First-principles data

compound	symmetry	theory	Au 5d PDOS per atom integrated over occupied states	DOS-weighted average of E − E$_F$ over occupied Au 5d states [eV]
orthorhombic La$_3$Y$_3$Au$_4$	No. 38	DFT (r2SCAN)	9.5	-5.03